DFT results

With MACE-MPA-0 (machine-learned potential), we obtain for the Ta-Ru-Ni compound Ta₄RuNi (I422, no. 97) (remark: without LO-TO splitting) a top optical phonon of 227 cm⁻¹. Calculations on Y₄Bi₂NbSbO₁₄ (C2/m, no. 12) with DFT-PBE yield an energy of formation of -2.59 eV per atom.